Simulation summary

Calculations on an antipolar o-ZrO2 (001) film (Pbca, freestanding, 6 cation layers thick) (La one cation layer below the outermost, 2 La-for-Zr substitution and 1 missing O per 53 Å² cell, nothing adsorbed, axes of the 10.1 × 5.3 × 5.1 Å cell) with one-shot HSE06 on r2SCAN+rVV10 orbitals and geometries (remark: not checked against measurements; the k-mesh can miss a band edge) yield an ionisation energy (face near the dopants) of 8.61 eV, an ionisation energy (far face) of 7.33 eV, an electron affinity (face near the dopants) of 3.95 eV, an electron affinity (far face) of 2.67 eV and a calculated band gap (counting any surface states) of 4.66 eV.
With r2SCAN+rVV10, we obtain for a free-standing (-111) film of 6 cation layers cut from monoclinic (P21/c) Hf0.5Zr0.5O2 (Hf and Zr in alternate planes, bare, doped with 1 Be for Hf and 1 O vacancy per 44 Å² cell, dopants in the second cation layer) (remark: not checked against measurements; includes a move of the O vacancy to the surface; the k-mesh can miss a band edge) an ionisation energy (face near the dopants) of 6.53 eV, an ionisation energy (far face) of 6.82 eV, an electron affinity (face near the dopants) of 2.56 eV, an electron affinity (far face) of 2.85 eV and a calculated band gap (counting any surface states) of 3.97 eV.
With HSE06 on r2SCAN+rVV10 geometries, we obtain for a free-standing (-111) film of 3 cation layers cut from monoclinic (P21/c) Hf0.5Zr0.5O2 (Hf and Zr in alternate planes, with 4 × (O replaced by 2 F) on each face per 44 Å² cell) (remark: this method missed its lab check; the k-mesh can miss a band edge) an ionisation energy (from the bulk band edge, face with the higher vacuum level) of 10.44 eV and an ionisation energy (from the bulk band edge, face with the lower vacuum level) of 10.42 eV.
With one-shot HSE06 on r2SCAN+rVV10 orbitals and geometries, we obtain for a free-standing (111) slab of polar orthorhombic (Pca21) HfO2 with 6 cation layers (polar axis c, with 1 × (OH⁻ added on the positive face and H⁺ added on the negative face), doped with 2 N for O and 1 O vacancy per 45 Å² cell, dopants in the outermost cation layer at the polarization's positive face) (remark: not checked against measurements; includes a lasting rearrangement of the host; sensitive to the arrangement of H; the k-mesh can miss a band edge) an ionisation energy (polarization's positive face) of 6.74 eV, an ionisation energy (polarization's negative face) of 6.14 eV, an electron affinity (polarization's positive face) of 1.66 eV, an electron affinity (polarization's negative face) of 1.07 eV and a calculated band gap (counting any surface states) of 5.07 eV.
With r2SCAN+rVV10, we obtain for a free-standing (101) film of 6 cation layers cut from anatase (I41/amd) TiO2 (2×1 cell, bare, doped with 2 N for O and 1 O vacancy per 39 Å² cell, dopants in the outermost cation layer) (remark: not checked against measurements; the k-mesh can miss a band edge) an ionisation energy (face near the dopants) of 6.35 eV, an ionisation energy (far face) of 7.19 eV, an electron affinity (face near the dopants) of 4.22 eV, an electron affinity (far face) of 5.05 eV and a calculated band gap (counting any surface states) of 2.13 eV.
With one-shot HSE06 on r2SCAN+rVV10 orbitals and geometries, we obtain for a substrate-free ultrathin film of anatase-type TiO2 (parent space group I41/amd, (101) orientation, 6 cation layers) (2×1, bare, 2 Ga for Ti and 1 O vacancy per cell (39 Å²), dopants in the cation layer just beneath the outermost one) (remark: not checked against measurements; the k-mesh can miss a band edge) an ionisation energy (face near the dopants) of 8.34 eV and an ionisation energy (far face) of 8.42 eV.
With one-shot HSE06 on r2SCAN+rVV10 orbitals and geometries, we obtain for a slab model of the tetragonal ZrO2 (101) surface (P42/nmc, free-standing, 6 cation layers) (indexing cell: 3.6 × 3.6 × 5.2 Å, surfaces: bare, defects per 45 Å² cell: 2 Sc_Zr and 1 V_O, dopant position: outermost cation layer) (remark: not checked against measurements; the k-mesh can miss a band edge) an ionisation energy (face near the dopants) of 7.35 eV, an ionisation energy (far face) of 7.55 eV, an electron affinity (face near the dopants) of 2.17 eV, an electron affinity (far face) of 2.38 eV and a calculated band gap (counting any surface states) of 5.17 eV.
With one-shot HSE06 on r2SCAN+rVV10 orbitals and geometries, we obtain for a free-standing (0001) film of 6 cation layers cut from hexagonal (P-3m1) La2O3 (indexed on a 3.9 × 3.9 × 6.1 Å cell, 2×2 cell, bare, doped with 1 Lu for La per 53 Å² cell, dopants in the middle layers) (remark: not checked against measurements; the k-mesh can miss a band edge; 4f levels left out) an ionisation energy (face with the higher vacuum level) of 6.47 eV, an ionisation energy (face with the lower vacuum level) of 6.24 eV, an electron affinity (face with the higher vacuum level) of 1.16 eV, an electron affinity (face with the lower vacuum level) of 0.93 eV and a calculated band gap (counting any surface states) of 5.31 eV.
Calculations on a free-standing (001) slab of polar orthorhombic (Pca21) ZrO2 with 2 cation layers (polar axis [001], H2O-covered surfaces (2 H2O/27 Å² each)) with r2SCAN+rVV10 (remark: the same calculation in HSE06 missed its lab check; it may have no barrier to the lower form; sensitive to the arrangement of H; only metastable; the k-mesh can miss a band edge) yield an ionisation energy (from the bulk band edge, polarization's positive face) of 5.74 eV and an ionisation energy (from the bulk band edge, polarization's negative face) of 6.00 eV.
With r2SCAN+rVV10, we obtain for a free-standing (111) slab of polar orthorhombic (Pca21) Hf0.5Zr0.5O2 with 6 cation layers (polar axis c, Hf and Zr in alternate planes, 1×2 cell, with 2 × (OH⁻ added on the positive face and H⁺ added on the negative face), doped with 1 Si for Hf per 91 Å² cell, dopants in the middle layers) (remark: not checked against measurements; sensitive to the arrangement of H; the k-mesh can miss a band edge) an ionisation energy (polarization's positive face) of 6.58 eV, an ionisation energy (polarization's negative face) of 5.94 eV, an electron affinity (polarization's positive face) of 2.58 eV, an electron affinity (polarization's negative face) of 1.94 eV and a calculated band gap (counting any surface states) of 4.01 eV.
With one-shot HSE06 on r2SCAN+rVV10 orbitals and geometries, we obtain for an antipolar o-ZrO2 (001) film (Pbca, freestanding, 6 cation layers thick) (Miller indices on a 10.1 × 5.3 × 5.1 Å lattice, bare, 1 Si dopant(s) on Zr sites per 53 Å², dopants in the first cation plane) (remark: not checked against measurements; the k-mesh can miss a band edge) an ionisation energy (face near the dopants) of 8.02 eV, an ionisation energy (far face) of 7.74 eV, an electron affinity (face near the dopants) of 2.95 eV, an electron affinity (far face) of 2.66 eV and a calculated band gap (counting any surface states) of 5.08 eV.
With r2SCAN+rVV10, we obtain for a free-standing (110)-cut membrane of rutile-structured TiO2 (P42/mnm) comprising 6 cationic layers (2×1 supercell, non-passivated, 1 Ta_Ti and 1 N_O in each 38 Å² cell, dopants placed in the interior (middle) layers) (remark: not checked against measurements; the k-mesh can miss a band edge) an ionisation energy (face with the higher vacuum level) of 7.46 eV, an ionisation energy (face with the lower vacuum level) of 7.34 eV, an electron affinity (face with the higher vacuum level) of 5.38 eV, an electron affinity (face with the lower vacuum level) of 5.25 eV and a calculated band gap (counting any surface states) of 2.09 eV.
With r2SCAN+rVV10, we obtain for a free-standing (001) film of 6 cation layers cut from polar orthorhombic (Pca21) ZrO2 (polar axis c, 1×2 cell, with 2 × (OH⁻ added on the positive face and H⁺ added on the negative face), doped with 1 Sn for Zr per 53 Å² cell, dopants in the outermost cation layer at the polarization's negative face) (remark: not checked against measurements; sensitive to the arrangement of H; the k-mesh can miss a band edge) an ionisation energy (polarization's positive face) of 6.81 eV, an ionisation energy (polarization's negative face) of 5.90 eV, an electron affinity (polarization's positive face) of 3.29 eV, an electron affinity (polarization's negative face) of 2.38 eV and a calculated band gap (counting any surface states) of 3.53 eV.
Calculations on a free-standing (001) slab of polar orthorhombic (Pca21) Hf0.5Zr0.5O2 with 6 cation layers (polar axis c, Hf and Zr in alternate planes, 1×2 cell, with 2 × (OH⁻ added on the positive face and H⁺ added on the negative face), doped with 1 La for Hf and 1 F for O per 53 Å² cell, dopants in the outermost cation layer at the polarization's positive face) with r2SCAN+rVV10 (remark: not checked against measurements; sensitive to the arrangement of H; the k-mesh can miss a band edge) yield an ionisation energy (polarization's positive face) of 6.82 eV, an ionisation energy (polarization's negative face) of 5.74 eV, an electron affinity (polarization's positive face) of 2.76 eV, an electron affinity (polarization's negative face) of 1.68 eV and a calculated band gap (counting any surface states) of 4.06 eV.
With one-shot HSE06 on r2SCAN+rVV10 orbitals and geometries, we obtain for a free-standing (110) film of 6 cation layers cut from rutile (P42/mnm) TiO2 (2×1 cell, bare, doped with 1 La for Ti and 1 interstitial H per 38 Å² cell, dopants in the outermost cation layer) (remark: not checked against measurements; the k-mesh can miss a band edge) an ionisation energy (face near the dopants) of 5.64 eV and an ionisation energy (far face) of 8.34 eV.
With one-shot HSE06 on r2SCAN+rVV10 orbitals and geometries, we obtain for a substrate-free ultrathin film of anatase-type TiO2 (parent space group I41/amd, (101) orientation, 6 cation layers) (2×1, bare, 2 In for Ti and 1 O vacancy per cell (39 Å²), dopants in the cation layer just beneath the outermost one) (remark: not checked against measurements; the k-mesh can miss a band edge) an ionisation energy (face near the dopants) of 7.80 eV and an ionisation energy (far face) of 8.30 eV.
Calculations on a free-standing (001) film of 6 cation layers cut from monoclinic (P21/c) ZrO2 (2×1 cell, bare, doped with 2 Al for Zr and 1 O vacancy per 54 Å² cell, dopants in the outermost cation layer) with one-shot HSE06 on r2SCAN+rVV10 orbitals and geometries (remark: not checked against measurements; the k-mesh can miss a band edge) yield an ionisation energy (face near the dopants) of 8.58 eV, an ionisation energy (far face) of 8.55 eV, an electron affinity (face near the dopants) of 3.34 eV, an electron affinity (far face) of 3.32 eV and a calculated band gap (counting any surface states) of 5.24 eV.
Calculations on zb-ZnO (F-43m) (110) free-standing film of 10 cation layers (hkl for a 4.5 × 4.5 × 4.5 Å cell, 2×2 in-plane cell, +3 HF per face per 58 Å²) with one-shot HSE06 on r2SCAN+rVV10 orbitals and geometries (remark: not checked against measurements; sensitive to the arrangement of H; the k-mesh can miss a band edge) yield an ionisation energy (mean of both faces) of 7.55 eV, an electron affinity (mean of both faces) of 4.78 eV and a calculated band gap (counting any surface states) of 2.78 eV.
With one-shot HSE06 on r2SCAN+rVV10 orbitals and geometries, we obtain for a free-standing (001) slab of monoclinic (P21/c) HfO2 with 6 cation layers (2×1, bare, 2 Dy for Hf and 1 O vacancy per cell (53 Å²), dopants in the cation layer just beneath the outermost one) (remark: not checked against measurements; includes a lasting rearrangement of the host; the k-mesh can miss a band edge; 4f levels left out) an ionisation energy (face near the dopants) of 8.80 eV, an ionisation energy (far face) of 8.19 eV, an electron affinity (face near the dopants) of 3.58 eV, an electron affinity (far face) of 2.96 eV and a calculated band gap (counting any surface states) of 5.22 eV.